{"formula": "La2W4SiGe3C2", "sg": "I4mm", "case": "-1.6% uniaxial strain along [110]", "xc": "LDA", "calculated band gap [eV]": 0.00}